DFT results

| Compound | Case | Theory | Remark | ΔBE N 1s vs. isolated ZrCp(NMe2)3 molecule (N bonded to 2 C and Zr, 3-atom average) [eV] |
|---|---|---|---|---|
| F-terminated α-cristobalite SiO2(101) (4.9 F/nm²) | N atom (in C9H17N2Zr; bonded to 2 C and Zr; one of 2 alike) of reacted ZrCp(NMe2)3 (split into C9H17FN2Zr (with F from the slab, with no bond to the surface) and C2H6N (on Si)), areal coverage of 0.61 per square nanometer | HSE06 ΔSCF on r²SCAN+rVV10 geometries | not checked against measurements; other products may be lower | 0.54 |